First-principles data

Formula & Case & Theory & Remark & Result \\
\hline
amorphous SiO₂ bearing 4.1 fluorine atoms per square nanometer & reaction F* + MoOCl4 → Cl* + MoOFCl3, 1.45 nm² cell & ωB97M-V//r2SCAN+rVV10 & not checked against measurements; one patch of a glass that a learned potential made; the slab has a lower form & reaction energy with the products still adsorbed, referenced to the separated reactants 0.02 eV; ΔE_r for non-interacting reactants going to non-interacting products 0.39 eV; desorption energy E_des of the gas-phase product 0.38 eV \\
a-Al₂O₃ slab with 7.2 surface OH per nm² & reaction ZnEt2 → ZnEt* + Et* (ZnEt2 = diethylzinc), 1.11 nm² cell & r2SCAN+rVV10 & not checked against measurements; one patch of a glass that a learned potential made; other bonds change too; the slab has a lower form & reaction energy with the products still adsorbed, referenced to the separated reactants -0.31 eV \\
bare TiC(100) & reaction Ru(tmm)(CO)3 → Ru(tmm)(CO)2* + CO* (Ru(tmm)(CO)3 = tricarbonyl(trimethylenemethane)ruthenium), 1.21 nm² cell, gas at 10 Pa & transition-state theory on rev-vdW-DF2//r2SCAN+rVV10 & this method missed its lab check on sticking probabilities; a lower, reacted state exists & log10 of the forward rate constant from the adsorbed state (s⁻¹) at 250 °C 6.3 \\
bare Mo(110) versus 4H-SiC(0001), with one H on each top Si atom & initial uptake of MoCl5 with no inhibitor, precursor at 10 Pa & transition-state theory on r2SCAN+rVV10 (no better than guessing on published processes) & this method missed its lab check on sticking probabilities; first steps on ideal surfaces, not a film's selectivity; the limits are for a further step that takes 1 s or no time; this approach missed its lab check on selectivity; uptake on H-terminated SiC is rough; uptake on Mo(110) may be too high & lower bound on log10[r(Mo(110))/r(H:SiC)] at 250 °C 16.0; lower bound on log10[r(Mo(110))/r(H:SiC)] at 400 °C 13.4; lower bound on log10[r(Mo(110))/r(H:SiC)] at 550 °C 11.8; upper limit of the uptake-rate contrast in decades, Mo(110) over H-terminated SiC, at 250 °C 20.3; upper limit of the uptake-rate contrast in decades, Mo(110) over H-terminated SiC, at 400 °C 16.8; upper limit of the uptake-rate contrast in decades, Mo(110) over H-terminated SiC, at 550 °C 14.5 \\